At the PBEsol level, a (110)-oriented tetragonal NbO4Ru surface [I4_1md] (t_film = 4.8 Å) shows a largest spin moment on one atom of 0.618 μB, a density of states within about 0.2 eV of the Fermi level of 0.471 states/eV per atom and a spin polarisation near the Fermi level of -51.91 %.